Computed values

Formula & Case & Method & Remark & Result \\
\hline
glassy InGaZnO$_{4}$ & O atom (neighbours Zn at 1.94 Å (which has 4 O), Zn at 1.97 Å (4 O), In at 2.16 Å (4 O), In at 2.16 Å (5 O); 2.74 Å from the defect) at an O vacancy holding two H (charge 0; as two H on metals; the missing O was bonded to 1 In, 1 Ga and 1 Zn; nearest metals Ga at 1.9 Å, Zn at 2.3 Å, In at 2.5 Å, Ga at 2.8 Å and Ga at 3.1 Å) & r2SCAN ΔSCF & not checked against measurements; a learned potential made the glass; includes a lasting rearrangement of the glass & O 1s XPS binding energy shift vs. the mean over O atoms in the defect-free film -0.11 eV \\
alpha-quartz SiO$_{2}$ & carbon substitutional on oxygen adjacent to a tin substitutional on silicon, charge -1, spin 1/2, about C1 symmetry, nucleus: Si with 3 O at 1.62 to 1.65 Å and 1 C at 1.78 Å, 1.78 Å from the atom with the most spin & DD-PBE0 on HSE06 geometries & - & Voronoi atomic spin population ρ 0.038 electrons \\